compound, space group, system, method, result
Nb6CrOsRu4, Immm, -, HSE06, calculated energy gap 0.00 eV
Au3Ga, Pnma, -, LDA, DOS near E_F (about ±0.4 eV) 0.250 states/eV per atom
Ag3InP2O8, C2/m, +1.5% biaxial strain in the (001) plane, HSE06, maximum distance from O to its first-shell neighbors 1.553 Å; perpendicular strain ε_⊥ along the (001) normal -2.305 %
NbMnAl, P63/mmc, no spin, HSE06, mean atomic volume 14.5 A^3/atom
Zr3Ru2Cu, P4/mmm, -, PBEsol+DMFT, largest screened d-shell local moment in the paramagnetic phase 0.038 Bohr magnetons; largest unscreened (instantaneous) d-shell local moment 1.474 Bohr magnetons; ratio of the quasiparticle effective mass to the band mass 1.033
CsKOsO4, I-4, -, MACE-MPA-0 (machine-learned potential), mean atomic volume 26.8 A^3/atom
HfIr5Cd4, P4/mmm, -, LAK, DOS near E_F (about ±0.2 eV) 0.431 states/eV per atom
Mn2FeCo, Imm2, -, r²SCAN, magnetization M 2.94 Bohr magnetons per atom
BaSb, P-6m2, -, PET-MAD-S 1.6 (machine-learned potential), mean atomic volume 42.6 A^3/atom
HfCrRuAl, F-43m, +1.6% biaxial strain in the (111) plane, HSE06, maximum spin magnetic moment on a single atom 3.425 Bohr magnetons
Co2PtCu4, P1, -, r²SCAN, formation energy per atom 0.02 eV atom⁻¹
Al2Te5, C2/m, -, r²SCAN, DOS near E_F (about ±0.2 eV) 0.463 states/eV per atom